## Co/Si-terminated CoSi(100) with one Co atom 3.0 Å below the surface replaced by Si
RPBE on rescaled rev-vdW-DF2 geometries results
remark: the same calculation in rev-vdW-DF2 missed its lab check on pure metals; metastable, as a structure with a displaced host atom lies lower
E_segr from a like site at 4.3 Å depth to this site (negative if exothermic): -0.46 eV

## the reaction Mo(CH2CHCH2)(CO)2* → Mo(CO)2* + CH2CHCH2* on Mo(321)
harmonic transition-state theory on optB88-vdW//rev-vdW-DF2 results
remark: the same calculation in rev-vdW-DF2 missed its lab check on barriers; the barrier may be far too high, as the path may not begin at the reactant's lowest pose; DFT didn't follow the whole path
log10 of the forward rate constant in s⁻¹ at 200 °C: 3.2
log10 of the forward rate constant in s⁻¹ at 300 °C: 4.9
log10 of the forward rate constant in s⁻¹ at 400 °C: 6.1
lg(k_rev/s⁻¹) at 300 °C, site-normalised, unit coverages: 2.9

## ionizing electron–Sc(NH2)2 collision in the gas phase that yields the Sc(NH2) cation, a neutral NH2 fragment and 2 free electrons
PBE0-D3(BJ)//ωB97X-D3(BJ) results
remark: not checked against measurements
thermodynamic energy threshold E_thr at 0 K: 9.88 eV

## isolated neutral W–W atom pair, lowest electronic state found, head-on collision, by centre-of-mass energy
scalar-relativistic PBE0 results
remark: not checked against measurements; lacks spin-orbit coupling, which matters here
turning-point distance for a collision energy of 1 eV: 1.705 angstrom
turning-point distance for a collision energy of 3 eV: 1.656 angstrom
turning-point distance for a collision energy of 10 eV: 1.546 angstrom
turning-point distance for a collision energy of 30 eV: 1.394 angstrom
turning-point distance for a collision energy of 100 eV: 1.184 angstrom

## interstitial O in amorphous In-Ga-O with an In/Ga atomic ratio of 1/5, at a site where it rests at charge 0 as a peroxide ion, with O bonded to Ga at 1.99 Å, Ga at 2.07 Å, and O bonded to Ga at 1.88 Å, Ga at 2.34 Å
hybrid DFT (HSE06) results
remark: a learned potential made the glass; not checked against measurements, and a related check on crystals missed; the RPA puts such levels lower in energy; one site in one model
E_c − ε(0/2-): 1.95 eV

## Zr (space group P6_3/mmc), Co in an interstitial position
optB86b-vdW on r²SCAN geometries results
remark: not checked against measurements
solution energy of Co relative to bulk Co: 0.59 eV

## bare non-crystalline InGaZnO4, O atom (bonded to Mo) of intact adsorbed MoO2Cl2, coverage 0.86 per nm²
r²SCAN ΔSCF on r²SCAN+rVV10 geometries results
remark: its lab check passed, but had no case like this; one small patch, and a learned potential made the glass; partly dissociated, with a bond stretched by over 18%; at best metastable, as a reacted form is lower; less sure, as electrons probably drifted into a level that the hole pulls down
oxygen 1s ionisation energy referred to the adsorbate-free surface's vacuum level after calibration against a single measured line: 537.27 eV
O 1s core-level shift with respect to the substrate line: 1.23 eV
final-state term of ΔE_B(O 1s) relative to the substrate peak: -0.28 eV

## Mg+Ti co-substituted rocksalt GaN (cation-site fractions: 16.7% Mg, 16.7% Ti), stress-free, one quasi-random Ga32Mg8Ti8N48 cell
HSE06 on r²SCAN+rVV10 geometries results
remark: this method missed its lab check
theoretical band gap E_g (counting any defect levels): 2.57 eV

## gaseous Rh(PMe3), name: (trimethylphosphine)rhodium
CCSD(T)//ωB97X-D3(BJ) results
remark: not checked against measurements; more diffuse functions might bind the anion more; the ion is at best metastable
adiabatic EA: 0.58 eV
anion VDE: 0.66 eV

## single Cd atom on freestanding 1H-phase WSe2 monolayer with two Se vacancies on opposite faces at nearest sites
HSE06+rVV10 on r²SCAN+rVV10 geometries results
remark: not checked against measurements
E_b for penetration through the sheet, from the landing site: 2.43 eV

## Si3N4, recoiling Si atom, β-Si3N4 structure, bonded to 4 N, 182-atom cell at 0 K, kicked about 3° off [-1010], 55° from pointing at a bonded neighbour, on a line that passes 0.9 Å from the N atom 3.2 Å ahead, one trajectory after a recoil of 74 eV
r²SCAN molecular dynamics results
recoil atom displacement after 3.5 fs: 0.77 angstrom
recoil atom displacement after 5.05 fs: 1.10 angstrom
recoil atom displacement after 7.2 fs: 1.53 angstrom
recoil atom displacement after 11.25 fs: 2.25 angstrom
recoil atom displacement after 16.58 fs: 2.87 angstrom
recoil atom displacement after 24.35 fs: 3.65 angstrom

## adsorbed TiI4 on Al-terminated Al3Ti(110)
detailed balance with unit sticking on optB88-vdW//rev-vdW-DF2 results
remark: the same calculation in rev-vdW-DF2 missed its lab check on binding energies
log10(k_d/s⁻¹) for desorption at 200 °C: -7.4
log10(k_d/s⁻¹) for desorption at 300 °C: -3.1
log10(k_d/s⁻¹) for desorption at 400 °C: -0.1